Compound  Symmetry  System  Functional  Remark  Result
Ti(CH2)(CH3)Cp2 adsorbed on Si/Ti-terminated Ti5Si3(0001)  -  -  r²SCAN+rVV10//rev-vdW-DF2  the same calculation in rev-vdW-DF2 missed its lab check; a bond is so stretched that an adsorbate may be little more than its pieces; run without spin, with rev-vdW-DF2's change with spin added; the program warned about an electronic state; an adsorbate's ring lies on the surface, and has nearly left its metal  E_form (ref. Ti(s), CH₄(g), H₂(g)) 10.39 eV
transition state for the gas-phase ligand-exchange reaction MoO₂(CH₃)Cl + Al(CH₃)₃ → MoO₂(CH₃)₂ + Al(CH₃)₂Cl  -  reaction path with spin multiplicity 1  ωB97X-D3(BJ)  -  forming Al–Cl bond length 2.15 Å; Mayer's bond order for the nascent aluminum-chlorine bond 0.94
AlH₃I* → AlH₂I* + H* on η2-CuAl(001) (Al/Cu-terminated, axis convention b < c < a)  -  -  harmonic transition-state theory on RPBE//rev-vdW-DF2  -  base-10 logarithm of the forward reaction rate constant in s⁻¹ at 200 °C 5.2; base-10 logarithm of the forward reaction rate constant in s⁻¹ at 300 °C 6.6; base-10 logarithm of the forward reaction rate constant in s⁻¹ at 400 °C 7.6; 300 °C reverse rate constant per site at unit coverages, log10(k/s⁻¹) 7.7
aqueous Si-O scission with HF₂⁻ as the etching species (SiF₃-OSiH₃ cluster for SiO₂)  -  extra explicit waters: 4, etchant: 1 M, mechanism: associative  PBE0-D3(BJ)/SMD//B3LYP-D4  this method missed its lab check  free energy of activation ΔG_act (25 °C, max. rise from reactants or any prior minimum, even off-path) 31.2 kJ mol⁻¹; log10 k (Eyring, per bond, k in s⁻¹, 25 °C, 1 M etchant) 7.3
aqueous conversion of [Mn(C10H12N2O8)(H2O)]²⁻ (pentagonal bipyramidal, sextet, ligand bound by 2 amine N and 4 carboxyl O) to [Mn(C10H12N2O8)]²⁻ (octahedral, sextet, ligand bound by 2 amine N and 4 carboxyl O)  -  balanced by liquid water; ligand, in any protonation state: ethylenediaminetetraacetate  ωB97M-V/SMD//B3LYP-D4 with no outer waters  not checked against measurements  standard Gibbs free energy change at 25 °C 0.4 kJ mol⁻¹
MgAl₂O₄ in non-crystalline form  -  one Kr atom, at one cell's bottleneck, in a ring of 4 Al, 2 Mg and 6 O atoms, centred 1.55 Å from the nearest atom of the undisturbed glass, closest contact Kr to Al 2.59 Å  transition-state theory on r²SCAN+rVV10  not checked against measurements; a learned potential made the glass; bonds of the glass change; a lower path may be missing; uncertain by an order of magnitude or more; a real film may be far more permeable  log10 of that cell's dilute-gas permeability in mol/(m s Pa) at 25 °C -102.8; log10 of that cell's dilute-gas permeability in mol/(m s Pa) at 200 °C -70.1; log10 of that cell's dilute-gas permeability in mol/(m s Pa) at 400 °C -53.5
OH-terminated α-cristobalite SiO₂(101), 4.9 single SiOH/nm²  -  reaction O-GaEt2* + O3 → O-GaEt(OOOEt)* (oxidant's insertion; following O-H* + GaEt3 → O-GaEt2* + C2H6; the grafted Ga is bonded to one O and one OH of the surface), 1.63 nm² simulation cell  ωB97M-V//r²SCAN+rVV10  not checked against measurements; a barrierless path may exist; a higher saddle may lie on the way; one determinant describes ozone poorly; the saddle covers only a later part of the step; the saddle covers only part of the step  ΔE‡_rev 2.60 eV
ZnO  P6₃mc, No. 186  N_O at an (a+c)-type threading mixed dislocation, 1/3⟨11-23⟩(11̄00) slip system, dislocation line along [0001], lowest-energy core configuration found, 1 defect per 10.4 Å of dislocation length  r2SCAN meta-GGA  -  nearest-neighbor distance of N in bulk, q = 0 1.95 Å; Löwdin atomic charge on N in the bulk (q = 0) -1.40 e; Hirshfeld magnetic moment of N in the bulk in charge state 0 0.48 μB; relaxation volume in the bulk, charge state 0 0.2 Å^3
pristine tungsten (110) substrate  -  F atom (bonded to C, and to W of the surface) of intact adsorbed hexafluoroacetylacetone (enol), at a coverage of 0.88/nm²  RPBE ΔSCF on r²SCAN+rVV10 geometries  not checked against measurements  core-level F 1s binding-energy shift (relative to F bonded to C in gaseous Hhfac, a mean over 3 such atoms, after adding the adsorbate-free surface's work function) -2.45 eV
diffusion of the pair of substitutional Cl and a vacancy on Al sites along the Σ5 (310)[001] symmetric tilt grain boundary in CsCl-type IrAl  -  -  DFT (PBEsol)  not checked against measurements  energy barrier to migration along [001] 2.14 eV; energy barrier to migration along [13̄0] 5.60 eV; excess migration barrier over bulk for the easiest direction -0.18 eV; migration barrier in the easiest direction minus the bulk's, plus the segregation energy -2.42 eV
reaction Mo(PhEt)2* → Mo(PhEt)* + PhEt* on Mo(111)  -  PhEt: ethylbenzene  RPBE//rev-vdW-DF2  an adsorbate's ring lies on the surface, and has nearly left its metal; the reactant is unbound in this method, so this means little  forward barrier Ea,fwd, referenced to the adsorbed reactant 0.05 eV
gas-phase abstraction Al(CH3CH(CH3)O)(CH3)2 + CF3 → Al(CH3CH(CH3)O)(CH2)(CH3) + CHF3  -  -  transition-state theory with Eckart tunneling on r²SCAN-D4//ωB97X-D3(BJ)  -  log10(k∞/cm³ molecule⁻¹ s⁻¹) at 100 °C -17.0; log10(k∞/cm³ molecule⁻¹ s⁻¹) at 200 °C -16.7; log10(k∞/cm³ molecule⁻¹ s⁻¹) at 300 °C -16.5; log10(k∞/cm³ molecule⁻¹ s⁻¹) at 400 °C -16.3
4H-SiC  -  F–C defect pair (Fᵢ–Cᵢ), lowest-energy configuration for each charge state  DD-r²SCAN  not checked against measurements  P_min (q = -2, EF at VBM), lowest principal value of the elastic dipole tensor Pij (P > 0 for expansion) 21.6 eV; middle eigenvalue of the elastic dipole tensor, charge state -2, EF at the valence band maximum (positive for lattice expansion) 24.7 eV; most positive principal value of the elastic dipole tensor for charge state -2, Fermi level pinned at the VBM (positive for an expansive defect) 33.6 eV
amorphous Ga-Zn oxide (Ga:Zn = 1:1)  -  Ga atom (bonded to 4 O at 1.81 to 1.92 Å) (the 3rd highest in coupling of 6 such), defect-free, quenched sample 3  LAK on r²SCAN geometries  such values missed their lab check; a learned potential made the glass  ⁷¹Ga QCC (C_Q) -12.3 MHz
TiSi₂  Fddd, No. 70  random distribution of Ag on the Ti sublattice, concentration 9% on the titanium sublattice, 2.9 per 100 sites overall, frozen ions, orientationally averaged  LDA + Kubo-Greenwood on PBEsol geometries  -  electrical resistivity in the T → 0 limit 122 μΩ cm; specific residual resistivity of the defects ρ0/c 43 μΩ cm per % of sites
Cr adatom on bare InP(110)  -  -  r²SCAN+rVV10  this method missed its lab check on barriers; the adatom is metastable, as it's lower once it enters or rearranges the surface; it may sink or react before it hops; it lies within the top layers, so is no ordinary adatom  lowest-barrier direction's hop activation energy 0.378 eV
GaN  -  Be–B defect pair (Be_Ga–B_Ga), 0 charge state, S = 1/2, symmetry close to Cs  HSE06 hybrid DFT  -  N↑ − N↓ summed over all B atoms -0.01 electrons; N↑ − N↓ summed over all Be atoms 0.01 electrons; N↑ − N↓ summed over all Ga atoms -0.01 electrons; N↑ − N↓ summed over all N atoms 1.01 electrons
H interstitial in amorphous In-Sb-O (In:Sb = 5:1)  -  averaged over sites, Fermi level at EC, chemical potential from ½H₂  HSE06 hybrid DFT  a learned potential made the glass; not checked against measurements; some of its traps are shallow in r2SCAN, and may ionise in a larger cell  ΔEf (charge -1) 0.52 eV
t-Hf₀.₅Zr₀.₅O₂:Ba (P42/nmc) with 6.25% Ba on the cation sublattice and 3.12% charge-compensating V_O on the O sublattice  -  Hf₁₅Zr₁₅Ba₂O₆₂ SQS supercell, one configuration, matched to the polar phase's (001) plane at 0% biaxial strain, own lowest-energy orientation  DFT-LDA  not checked against measurements; the tetragonal cell is distorted, and is tetragonal only on average  smallest of the three pseudocubic lattice parameters 4.992 Å; intermediate pseudocubic lattice parameter 5.071 Å; longest pseudocubic axis 5.240 Å
amorphous In-Ga-Zn oxide (In:Ga:Zn = 2:1:2)  -  O atom (bonded to 1 In and 2 Zn; 2.83 Å from the defect) at an O vacancy holding one H (charge -1; as H on metal; the missing O was bonded to 2 In and 1 Ga; nearest metals Ga at 1.6 Å, In at 1.6 Å, In at 2.8 Å, Ga at 3.2 Å and Zn at 3.5 Å)  r2SCAN meta-GGA  not checked against measurements; a learned potential made the glass; it may ionize in a larger cell; metals trap two of the electrons, and in HSE06 such forms are almost never as stable as charge +1; without the cell's charged background, about 0.2 eV higher per unit of positive charge; with the core hole its sign may differ  O 1s BE shift (initial state only) vs. mean O BE of the defect-free film -0.81 eV; change in the atom's initial-state O 1s binding energy on introducing the defect -0.04 eV
HfZrO₄  Cmmm, No. 65  Mn interstitial (Mnᵢ)  r²SCAN with HSE06 band edges  a lower state may be missing; less sure for a partly filled d or f shell; the host's gap may be too narrow  (+3/+2) triple donor level above the valence band 2.84 eV; (+3/+2) triple donor level below the conduction band 2.46 eV; (+2/+1) double donor level above the valence band 3.79 eV; (+2/+1) double donor level below the conduction band 1.50 eV; (+1/-3) transition level above the valence band 4.68 eV; (+1/-3) transition level below the conduction band 0.62 eV
gas-phase reaction Mo(CO)5 + C6H5OH → MoH(OC6H5)(CO)5  -  second reactant: a molecular model of a phenolic hydroxyl; surface modeled: an oxidised carbon mask, or a resist  PBE0-D3(BJ)//ωB97X-D3(BJ)  not checked against measurements; the path may end in a higher isomer of the product  enthalpy change from reactants to products at 298 K 12.2 kJ mol⁻¹
amorphous oxide of Ga and Zn in the atomic ratio 1:2  -  O atom (neighbours Ga at 1.83 Å (which has 4 O), Zn at 1.93 Å (3 O), Zn at 2.05 Å (4 O); 3.37 Å from the defect) at an O vacancy with one H 2.9 Å away (charge 0; as H on metal; the missing O was bonded to 1 Ga and 3 Zn; the metals nearest to the vacant site are Zn at 1.7 Å, Zn at 1.9 Å, Ga at 3.4 Å, Zn at 3.4 Å and Ga at 3.6 Å)  r2SCAN meta-GGA  a learned potential made the glass; this form is never the stable one in HSE06  s-channel spin population in the atom's projector augmented-wave sphere 0.004 electrons; α minus β p-electron population in the atom's PAW sphere 0.029 electrons
O at an interstitial site in amorphous In-Ga-Zn oxide (In:Ga:Zn = 2:1:3 at. ratio)  -  at a site where it rests at charge 0 as a peroxide ion, with O bonded to Zn at 2.01 Å, Ga at 2.13 Å, Zn at 2.39 Å, and O bonded to Zn at 1.98 Å, Zn at 2.09 Å, In at 2.50 Å, Fermi level at the conduction band minimum, against ½O2  HSE06 hybrid DFT  a learned potential made the glass; not checked against measurements, and a related check on crystals missed; one site in one model; includes a lasting rearrangement of the glass  ΔEf (charge -2) -0.20 eV
P substituting for Co at the symmetric Σ3 [11̄0] tilt grain boundary with (112) boundary plane in fluorite CoSi₂  -  most compressed Co substitutional site, solute coverage 1/1.04 nm⁻²  r2SCAN meta-GGA  not checked against measurements  bulk-to-segregation-site energy difference for the solute, substitutional in bulk CoSi₂ as reference (negative = exothermic segregation) 0.64 eV
substitutional boron on an tungsten site in a-WSi₂  -  mean across local environments, one per site  r2SCAN meta-GGA  not checked against measurements; a learned potential made the glass; sites were chosen for an easy hop of the host's atom  migration barrier into a neighboring W vacancy 1.09 eV
MgO  Fm-3m  Ga on Mg's site next to N on O's site, in its lowest form at each charge  r2SCAN meta-GGA  not checked against measurements  algebraically smallest eigenvalue of Pij, the elastic dipole tensor, in the 0 charge state (positive if the crystal expands) 0.6 eV; middle principal value of the elastic dipole tensor Pij at q = 0 (positive = expands the crystal) 2.6 eV; largest principal value of the elastic dipole tensor in charge state 0 (positive for lattice expansion) 2.6 eV
I adatom layer on RuAl(110) terminated by both Al and Ru atoms  -  periodic surface cell of 1.01 square nanometres  r²SCAN+rVV10//rev-vdW-DF2  not checked against measurements; the slab's lower magnetic state isn't used  mean energy of formation per adsorbate from I2(g) at 1.0 per nm² -2.34 eV; mean energy of formation per adsorbate from I2(g) at 2.0 per nm² -2.44 eV; mean energy of formation per adsorbate from I2(g) at 3.0 per nm² -2.41 eV; mean energy of formation per adsorbate from I2(g) at 3.9 per nm² -2.41 eV; mean energy of formation per adsorbate from I2(g) at 4.9 per nm² -2.28 eV; mean energy of formation per adsorbate from I2(g) at 5.9 per nm² -2.17 eV
clean AlAs(110)  -  reaction N (adatom) + As (top layer) → N (top layer) + As (adatom) (incorporation of an adatom), 1.36 nm² cell  r²SCAN+rVV10  -  average bond length between the N adatom and the host atoms 1.87 Å
aqueous-phase scission of the tantalum–oxygen bond in TaO(OH)₂-OTaO(OH)₂ (a molecular model for Ta₂O₅) by the F⁻ ion  -  1 explicit waters added, 1 mol/L etchant, incoming group attaches to the metal first  LC-ωPBE-D3(BJ)/SMD//B3LYP-D4  this method missed its lab check; the change with temperature is unreliable; the metal has fewer neighbors than in many solids, so may react far more easily than its film; the metal may hold too few waters; with so few waters the barrier may be far off; ωB97M-V's barriers on metals are below measured ones; forms with a further bridge, which can be much lower, were left out  log10 k (Eyring, per bond, k in s⁻¹, 80 °C, 1 M etchant) 5.7
Si self-diffusion along the Σ11 (113)[1-10] symmetric tilt grain boundary in diamond-cubic Si  -  charge 0  r2SCAN meta-GGA  not checked against measurements; not relaxed in its magnetic state  activation energy in the easiest direction minus the bulk value -1.45 eV
bare Al(111)  -  F atom (in F3S, which has no bond to the surface; bonded to S; F-S 1.58 Å; one of 2 alike) of reacted SF6 (split into F3S (with no bond to the surface) and 3 × F (on Al)), coverage 0.91 per nm²  PBEsol ΔSCF on r²SCAN+rVV10 geometries  not checked against measurements; other products may be lower; a charge-transfer final state, so the main line may lie higher  F 1s binding energy shift relative to F bonded to S in gas-phase SF₆ (work function of the adsorbate-free surface added) -4.21 eV